DFT results

At the r2SCAN+rVV10 level, K3NaW2Tc2O12 in I-42d shows a density of 6.27 g/cm³, an energy above competing phases of 7 meV/atom and a cohesive energy of 5.60 eV/atom.